Calculated properties

tetragonal LiN₂P (space group No. 122) (15 GPa) was studied in DFT-PBEsol, where its ΔV/V_0 equals -8.598 %.
Within HSE06@PBE, tetragonal CdCl₄Tl₂ (space group No. 139) (in the unit cell of Cs₂CdCl₄) is found to have a computed band gap of 4.16 eV.
rock-salt SeSr (uniaxial [001] strain of +1.5%, laterally clamped) was studied in DFT-PBE, where its orientationally averaged effective hole mass (harmonic average) equals 0.425 mₑ, its ΔE vs. the undeformed cell equals 2.002 meV atom⁻¹ and its uniaxial stress σ (positive in tension) equals 1.312 GPa.
Within PET-MAD-S 1.6 (machine-learned potential), GaAlN2 (space group R-3m) is found to have an average lattice thermal conductivity at 300 K of 11.59 W m-1 K-1, a lattice thermal conductivity κ_⊥ (normal to c) at 300 K of 12.79 W m-1 K-1, a κ_ph ∥ c at 300 K of 9.186 W m-1 K-1 and an orientation-averaged phonon thermal conductivity at 300 K for isotopically pure material of 11.64 W m-1 K-1.